| Compound | Symmetry | Method | Result |
|---|---|---|---|
| La2Au5Si3 | Ibam | r2SCAN | resistivity times mean free path along worst axis 22.2 ×10⁻¹⁶ Ω m² |
| Mg8Ag2In | No. 12 | r2SCAN | electrons per atom (filled shells, Ag 4d) 9.9; band centre from the Fermi level (filled shells, Ag 4d) -5.61 eV; electrons per atom (filled shells, In 5s) 1.7; band centre from the Fermi level (filled shells, In 5s) -5.69 eV; electrons per atom (filled shells, In 5p) 3.8; band centre from the Fermi level (filled shells, In 5p) -2.39 eV |